DFT results

| Crystal | Space group | Method | Remark | Energy of mixing from CsAgHgSe2 and CsAgZnSe2 in the I-4m2 structure [meV/atom] |
|---|---|---|---|---|
| Cs2Ag2ZnHgSe4 | C222 | HSE | doubtful: the cell and its end members may not have kept one structure | -8.403 |